Crystal & Space group & System & Theory & Remark & Result \\
\hline
fourth transition state in the aqueous cleavage of the Sn-O bond of Sn(CH3)(OH)2-OSn(OH)2CH3 (a cluster model of a tin-oxo resist) by HF2⁻ with NH4⁺ & - & 3 further explicit waters, etchant at 1 mol/L, its parts already together, a path on which the metal first binds the new group; at this point: Sn-O breaks & ωB97M-V/SMD//B3LYP-D4 & - & Sn-O Wiberg bond order (bond to the leaving group) 0.11 \\
InGaZnO$_{4}$ & - & primary O recoil, layered, Ga/Zn-ordered structure, axes b < a < c, bonded to 1 Ga and 3 In, 182-atom cell at 0 K, kicked along [-0.93 1 -0.13], 51° from pointing at a bonded neighbour, on a line that passes 0.7 Å from the O atom 3.3 Å ahead & r²SCAN molecular dynamics & may be off, as a trajectory didn't conserve energy well & max. PKA displacement (E$_{PKA}$ = 20.6 eV) 5.55 angstrom \\
HfO$_{2}$ (polar orthorhombic, Pca2_1) with Sr on 3.12% of cation sites and O-site vacancies of which 1.56% of O sites are compensating and 1.56% uncompensated & - & stress-free, one quasi-random Hf31SrO62 cell, uniform polarization reversal with oxygen crossing the cation planes, through Pbcm & r2SCAN meta-GGA & not checked against measurements & energy barrier to polarisation reversal, ΔE$_{b}$ 172.6 meV per formula unit; relative energy of the reversed state (initial state = 0, dopants not redistributed) 8.2 meV per formula unit; P$_{s}$ along c (ΔP/2) 67.1 μC/cm² \\
CaF2 & Fm-3m & Se on F's site, with the pure elements as reservoirs & HSE06 hybrid DFT & an unsure finite-size correction; not checked against measurements & energy of formation for net charge +5 with the electron chemical potential at the VBM -5.15 eV \\
monoclinic ZrO$_{2}$ & - & ($\mathrm{Ga_{Zr}}$ + $\mathrm{Hf_{Zr}}$) complex, charge 0, spin 1/2, about C1 symmetry, nucleus: Zr with 7 O at 2.03 to 2.28 Å, 2.28 Å from the atom with the most spin & DD-PBE0 on HSE06 geometries & a lower, rearranged state exists; the isotropic part lacks core polarization & axial hyperfine parameter b of ⁹¹Zr (defined by A∥ = a + 2b) 0.58 MHz \\
rhombohedral GeTe & R3m, No. 160 & polar rhombohedral structure, in tension along [2-1-13], other stresses relaxed & r2SCAN meta-GGA & - & dilatation at 10% applied strain in tension 7.0 %; dilatation at 11.2% applied strain in tension 7.9 %; dilatation at 12.5% applied strain in tension 8.8 %; dilatation at 15% applied strain in tension 10.5 % \\
hydroxylated α-Al2O3(0001), with 15.3 bridging OH per nm² & - & C atom (in a molecule with no bond to the surface; bonded to 2 H, C and Ru; one of 2 alike) of intact adsorbed tricarbonyl(2,3-dimethylbutadiene)ruthenium, coverage 0.73 per nm² & r²SCAN ΔSCF on r²SCAN+rVV10 geometries & its lab check passed, but had no case like this & C 1s core-level binding energy (CLBE, from the surface's pre-adsorption vacuum level, aligned to one measured peak) 288.50 eV \\
zircon-type HfSiO$_{4}$ & - & ($\mathrm{B_{Si}}$ + $\mathrm{P_{Si}}$) complex, in its lowest form at each charge & DD-r²SCAN & the pair may not be bound; not checked against measurements & ΔV$_{rel}$ (q = -2, E$_{F}$ = E$_{V}$) -1.0 Å³; trace of the relaxation volume tensor for q = -2, E$_{F}$ at the CBM -8.8 Å³; slope of defect formation energy vs. (001) biaxial tensile strain, charge state -2, Fermi level at VBM 58 meV/%; minimum ∂E$_{form}$/∂ε over orientations, uniaxial tension along [100] with lateral relaxation, charge state -2, Fermi level at E$_{v}$ 23 meV/%; max. dE_f/dε over orientations (uniaxial stress ∥ [100], tensile ε > 0, q = -2, E$_{F}$ = E$_{VBM}$) 32 meV/% \\
polar orthorhombic HfO$_{2}$ & Pca2$_{1}$, No. 29 & ($\mathrm{Sr_{Hf}}$ + $\mathrm{H_{i}}$) complex, charge 0, spin 1/2, about C1 symmetry & DD-PBE0 on HSE06 geometries & this charge is never the stable one; the electron may be partly the host's own & total spin population on the H atoms 0.00 electrons; total spin population on the Hf atoms -0.02 electrons; total spin population on the O atoms 1.00 electrons; total spin population on the Sr atoms 0.02 electrons \\
Os & P63/mmc & N migration by the interstitial mechanism, at the highest saddle for diffusion along [001], N next to 3 Os & r2SCAN meta-GGA & - & closest N-Os contact 1.84 angstrom; d(N–nearest ideal Os site) 1.58 angstrom; jump length of N 2.13 angstrom \\
MgZn3Se4 & P-43m & Re on Zn's site, an ordered alloy & r²SCAN with HSE06 band edges & spin-orbit coupling matters here, and is left out; less sure for a partly filled d or f shell; the host's gap may be too narrow & trap level E$_{t}$ − E$_{v}$ (2+/+) 0.82 eV; trap depth E$_{c}$ − E$_{t}$ (2+/+) 1.82 eV \\
single Zr adatom at an A step (with a square microfacet) of Al(111) & - & - & transition-state theory on RPBE with r²SCAN+rVV10's prefactor & the same calculation in r2SCAN+rVV10 missed its lab check on barriers; the adatom is metastable, as it's lower once it enters or rearranges the surface & terrace diffusion hop rate per path at 25 °C 5.8e+10 s⁻¹ \\
missing oxygen atom near the interface of o-Hf$_{0.5}$Zr$_{0.5}$O$_{2}$(100) on a-Al$_{2}$O$_{3}$ & - & 0.8 Å into the orthorhombic Hf0.5Zr0.5O2 from interface 1, total charge 0, reaction: the O vacancy + H2 → 2 H on its cations & HISS & one path at one site in one model; the bonds that change differ from those named; the start was held apart, and is no minimum; a carrier stays in the bands, so the reacting atoms have another charge; not checked against measurements & barrier for the forward reaction 0.52 eV; ΔE = E$_{final}$ − E$_{initial}$ -0.18 eV \\
wurtzite GaN & P6$_{3}$mc, No. 186 & ($\mathrm{As_{N}}$ + $\mathrm{P_{N}}$) complex, charge +1, spin 1/2, about C1 symmetry, nucleus: Ga with 2 N at 1.87 Å, 1 P at 2.23 Å and 1 As at 2.30 Å, 2.3 Å from the atom with the most spin & HSE06 hybrid DFT & the isotropic part lacks core polarization & isotropic hf interaction constant a of ⁶⁹Ga -58.2 MHz; axial hyperfine coupling constant b of ⁶⁹Ga (with A∥ = a + 2b) 27.9 MHz \\
defect complex of N_O and H near the interface of amorphous HfO$_{2}$ on amorphous In$_{3}$GaZn$_{2}$O$_{8}$ & - & 0.5 Å into the amorphous In3GaZn2O8 from interface 1 & HSE06 hybrid DFT & one site in one model; the passivant doesn't stay bonded at the defect & net spin magnetic moment in charge state +5 1 μB; Hirshfeld spin population of the most spin-polarized atom, N, charge state +5 0.60 μB \\
the first transition state in the aqueous cleavage of the Hf-O bond of HfF3-OHf(OH)3 (a cluster model of HfO2) by HF & - & 3 further explicit waters, etchant at 1 mol/L, a path on which the metal first binds the new group; at this point: Hf-F forms and H transfer & B3LYP-D4/C-PCM & - & r(Hf–O_leaving) 2.156 angstrom; modulus of the imaginary frequency ω$_{i}$ 105 1/cm; internuclear distance of the nascent Hf–F bond 3.289 angstrom; ∠(incoming group···central atom–leaving group) 89 ° \\